Within PBEsol, LiCuFeF6 (P42nm) is found to have a net magnetization of 0.44 μ_B/atom.
Within PBE, chalcopyrite BeCN2 (I-42d, tetragonal) is found to have a volume of 6.2 Å^3/atom.
Within r2SCAN+U, monoclinic Be5Co3O8 (C2, monoclinic) is found to have a largest atomic magnetic moment of 2.41 Bohr magnetons, a μ_0M of 0.00 T and an energy of the lowest non-ferromagnetic order relative to the ferromagnetic state of -83 meV per magnetic atom.
Within a study of an altermagnet's splitting in HSE06 (with r2SCAN's k-mesh correction), ε-FeO(OH) is found to have a mean AM spin splitting at the HSE06 level of 0.095 eV.
Within PBE, tetragonal BaYFe2O5 (P4/mmm, tetragonal) is found to have a largest atomic magnetic moment of 3.21 Bohr magnetons, a μ_0M of 0.00 T, a spin polarization ratio at the Fermi energy (absolute value) of 0.0 % and an energy of the lowest non-ferromagnetic order relative to the ferromagnetic state of -95 meV per magnetic atom.
Within r2SCAN+rVV10, Ruddlesden–Popper Li2La2Ti3O10 is found to have an enthalpy of formation of -3.41 eV/atom.
Within HSE06, monoclinic NaBeAsO4 (Cc, monoclinic) is found to have a calculated band-gap energy of 6.25 eV.
Within r2SCAN, tetragonal Ti4AlAs (I422, tetragonal) is found to have a volume of 16.3 Å^3/atom.
Within r2SCAN+rVV10, TaPO2N2 (Fdd2) is found to have a net magnetization of 0.00 μ_B/atom.
monoclinic Cs2NiSbP (P21/m, monoclinic) was studied in HSE06, where its calculated band-gap energy equals 1.45 eV.
Within r2SCAN+rVV10, orthorhombic K2Cd3Te4 (Ibam, orthorhombic) is found to have a net magnetization of 0.00 μ_B/atom.
tetragonal Cs2WNF5 (I4mm, tetragonal) was studied in r2SCAN, where its enthalpy of formation equals -2.60 eV/atom.
LiBaTaO4 (I-4) was studied in HSE06, where its enthalpy of formation equals -2.85 eV/atom.
MAX-phase V2GaC was studied in r2SCAN, where its shear modulus equals 132 GPa and its Young's modulus E equals 321 GPa.
trigonal Li7Si2 (P-3m1, trigonal) was studied in PBE, where its enthalpy of formation equals -0.24 eV/atom.
Within PBE, cubic Ba3Hg3Bi4 (I-43d, cubic) is found to have a volume of 35.0 Å^3/atom.
hexagonal GdZr2B6 (P6/mmm, hexagonal) was studied in r2SCAN, where its K_0 equals 211 GPa.
Within PBE, orthorhombic CsZn2AlTe4 (Ama2, orthorhombic) is found to have an enthalpy of formation of -0.61 eV/atom.
Within r2SCAN, NaCaRh4 (F-43m) is found to have a ρ of 7.67 g cm⁻³, a ΔE vs. competing phases of 97 meV/atom, a cohesive energy of the solid of 4.28 eV/atom and an electronic DOS g(E_F) of 0.82 per eV per atom.
orthorhombic K2TiS3 (Cmc21, orthorhombic) was studied in PBE, where its ρ equals 2.25 g cm⁻³ and its cohesive energy of the solid equals 4.09 eV/atom.
trigonal NaCaUCl6 (P3, trigonal) was studied in r2SCAN+rVV10, where its net magnetization equals 0.00 μ_B/atom.
triclinic BP3N6 (P1, triclinic) was studied in HSE06, where its calculated band-gap energy equals 5.40 eV.
orthorhombic Sr2Fe4GeP3 (Amm2, orthorhombic) was studied in r2SCAN, where its enthalpy of formation equals -0.62 eV/atom.
cubic Mn8Co3Ni2Pd3 (Pm-3m, cubic) was studied in r2SCAN, where its volume equals 13.2 Å^3/atom.